Computed values

Compound, Symmetry, System, Theory, Remark, Result
monoclinic Ti3Rh2Pt2, "C2/m, #12", -, r²SCAN, -, EFG tensor eigenvalue V_zz for Pt -8.61 ×10²¹ V/m²; EFG asymmetry (Pt) 0.88
alpha-stannous oxide, "P4/nmm, #129", native Sn interstitial, HSE06, further charges may be stable, trap level E_t − E_v (2+/+) 0.14 eV; trap depth E_c − E_t (2+/+) 0.20 eV
Mg4P6ON12, I-43m, at 300 K, r²SCAN, -, 50% thermal conductivity accumulation frequency at 100 nm grain size 133 1/cm; 90% thermal conductivity accumulation frequency at 100 nm grain size 347 1/cm
La3AuC, C2/m, -, r²SCAN, -, nearest-neighbour La–C distance 2.60 angstrom; Au–Au nearest-neighbor distance 3.02 angstrom
tetragonal BaCa2Al, "P4/mmm, #123", -, r²SCAN, -, EFG tensor eigenvalue V_zz for Ba -9.50 ×10²¹ V/m²; Ba quadrupolar coupling magnitude 54.2 MHz; highest Ba NQR frequency 27.1 MHz; EFG tensor eigenvalue V_zz for Ca 0.12 ×10²¹ V/m²; Ca quadrupolar coupling magnitude 0.116 MHz; highest Ca NQR frequency 0.025 MHz
trigonal ordered ZnSe0.2S0.8, "P3m1, #156", electron transport, HSE06 with spin–orbit coupling, -, Seebeck coefficient α for a doping density of 1e+18/cm³ at 600 K -368 uV/K; Seebeck coefficient α for a doping density of 1e+19/cm³ at 600 K -180 uV/K; Seebeck coefficient α for a doping density of 1e+20/cm³ at 600 K -60 uV/K
ScFe5Ga7, Imm2, -, r²SCAN with spin–orbit coupling, -, MCA constant 0.31 MJ/m³; MAE 0.070 meV per magnetic atom; μ₀H_K 1.1 T; κ (magnetic hardness) 0.87; upper limit of the energy product 100 kJ/m³
tetragonal Sc6FeCo, "I4/mmm, #139", -, r²SCAN with spin–orbit coupling, -, orbital magnetic moment of iron with spins along c 0.028 μB; Fe orbital magnetic moment (spin quantization axis along a) 0.029 μB
cubic Fe12CoGe3, "Pm-3m, #221", -, r²SCAN, -, lowest plasmon energy 17.07 eV
monoclinic BiSb3Te3S3, "Cm, #8", hole carriers, r²SCAN with spin–orbit coupling, "The undoped crystal's own electrons and holes change the coefficient by 10 μV/K or more up to 10¹⁸ per cm³ at 300 K, up to 10¹⁹ at 600 K and up to 10¹⁹ at 900 K, and the second set's often at heavier doping and lower temperature too. Those values hang on the gap, and on giving electrons and holes the same relaxation time. r2SCAN usually makes a gap too narrow. HSE06 gives these bands a gap of 0.27 eV", maximum power factor per unit relaxation time (PF/τ) at 300 K 12 ×10¹⁰ W/(m K² s); maximum power factor per unit relaxation time (PF/τ) at 600 K 27 ×10¹⁰ W/(m K² s); maximum power factor per unit relaxation time (PF/τ) at 900 K 40 ×10¹⁰ W/(m K² s)
monoclinic Cs4Rb2AuO, "Cm, #8", -, r²SCAN, -, "plasma frequency ω_p 1.22 eV; v_F,rms 3.01 ×10⁵ m/s; interconnect figure of merit ρλ 109 ×10⁻¹⁶ Ω m²; minimum plasma frequency 1.07 eV; ħω_p (max) 1.38 eV; electrical resistivity times electron mean free path (ρ·λ) for transport along the best axis 88.0 ×10⁻¹⁶ Ω m²"
orthorhombic Ba2SrO3, "Immm, #71", "H at an interstitial site, growth conditions giving the lowest defect formation energy", r²SCAN with HSE06 band edges, -, defect formation energy at mid-gap 0.54 eV
ScOsB2, Pnma, -, r²SCAN, -, Os quadrupolar coupling magnitude 357 MHz; highest Os NQR frequency 186 MHz; EFG asymmetry (B) 0.71
orthorhombic ScRuPtZn, "Pmmm, #47", -, r²SCAN, -, EFG asymmetry (Ru) 0.32
Ca3Mo2Si3O12, Ia-3d, at 600 K, r²SCAN+U, -, cutoff frequency for 50% of the phonon heat transport 73 1/cm; cutoff frequency for 90% of the phonon heat transport 213 1/cm
monoclinic RbCoIrCl6, "C2, #5", -, r²SCAN+U+rVV10, -, EFG tensor eigenvalue V_zz for Ir 1.90 ×10²¹ V/m²; EFG asymmetry (Ir) 0.01; Ir quadrupolar coupling magnitude 37.5 MHz; highest Ir NQR frequency 18.8 MHz
trigonal CaHfIrO6, "P-31c, #163", -, r²SCAN, -, magnitude of the Ir spin magnetic moment with spin-orbit coupling 1.08 μB; magnitude of the O spin magnetic moment with spin-orbit coupling 0.16 μB
tetragonal Hg2GeSiAs4, "I-4, #82", Ge vacancy, HSE06, further charges may be stable, trap level E_t − E_v (2+/0) 0.06 eV; trap depth E_c − E_t (2+/0) 0.03 eV
hexagonal Hf3NiPt2Zn3, "P-62m, #189", -, r²SCAN, -, EFG tensor eigenvalue V_zz for Pt 30.6 ×10²¹ V/m²; EFG asymmetry (Pt) 0.00
rhombohedral LaIrZnAl, "R3m, #160", -, r²SCAN, -, EFG tensor eigenvalue V_zz for Ir 34.1 ×10²¹ V/m²; EFG asymmetry (Ir) 0.00
monoclinic Fe3GeC, "C2/c, #15", -, r²SCAN with spin–orbit coupling, -, MCA constant 0.40 MJ/m³; MAE 0.046 meV per magnetic atom
tetragonal Mg3FePd12, "P4/mmm, #123", -, r²SCAN with spin–orbit coupling, -, MCA constant -0.20 MJ/m³; MAE -0.30 meV per magnetic atom
zircon-type scandium vanadate, -, "Sm incorporated on the Sc sublattice, growth conditions giving the lowest defect formation energy", r²SCAN with HSE06 band edges, further charges may be stable, defect formation energy at mid-gap 0.51 eV
SrCa3Ge2, Pmc21, Sr vacancy, HSE06, further charges may be stable, trap level E_t − E_v (+/2−) 0.09 eV; trap depth E_c − E_t (+/2−) 0.72 eV
orthorhombic Sc4Cu3Au, "Pmmm, #47", -, r²SCAN, -, EFG tensor eigenvalue V_zz for Au 9.00 ×10²¹ V/m²; EFG asymmetry (Au) 0.17; Au quadrupolar coupling magnitude 119 MHz; highest Au NQR frequency 59.8 MHz
orthorhombic Sr2IrCuGa4, "Amm2, #38", recoil-free γ-ray resonance absorption by iridium-193, r²SCAN, -, electric quadrupole splitting at the iridium nucleus 2.56 mm/s; EFG tensor eigenvalue V_zz for Ir 16.6 ×10²¹ V/m²; EFG asymmetry (Ir) 0.02
ScInO3, P63/mmc, holes, HSE06 with spin–orbit coupling, -, maximum power factor per unit relaxation time (PF/τ) at 300 K 52 ×10¹⁰ W/(m K² s); maximum power factor per unit relaxation time (PF/τ) at 600 K 81 ×10¹⁰ W/(m K² s); maximum power factor per unit relaxation time (PF/τ) at 900 K 89 ×10¹⁰ W/(m K² s)
Ba2Ho(BO3)2Cl, P21/m, -, r²SCAN, -, percent area of the most intense Raman band 11
monoclinic BaZnB2O5, "C2, #5", -, r²SCAN, -, rms atomic displacement of barium per Cartesian direction at 298 K 0.100 angstrom; rms atomic displacement of zinc per Cartesian direction at 298 K 0.111 angstrom; rms atomic displacement of boron per Cartesian direction at 298 K 0.096 angstrom; rms atomic displacement of oxygen per Cartesian direction at 298 K 0.114 angstrom
monoclinic BiRuO4, "C2/c, #15", -, r²SCAN with spin–orbit coupling, -, MAE 0.40 meV per magnetic atom
monoclinic MgMn2Pd3, "P2/m, #10", -, r²SCAN with spin–orbit coupling, -, orbital magnetic moment of manganese with spins along [3 0 −2] 0.009 μB; Mn orbital magnetic moment (spin quantization axis along b) 0.010 μB
Ba2InAlTe5, Cmc21, -, r²SCAN+rVV10, -, square root of the a-axis mean-square displacement of Ba at 298 K 0.104 angstrom; square root of the b-axis mean-square displacement of Ba at 298 K 0.131 angstrom; square root of the c-axis mean-square displacement (MSD) of Ba at 298 K 0.129 angstrom; square root of the a-axis mean-square displacement of In at 298 K 0.116 angstrom; square root of the b-axis mean-square displacement of In at 298 K 0.137 angstrom; square root of the c-axis mean-square displacement (MSD) of In at 298 K 0.140 angstrom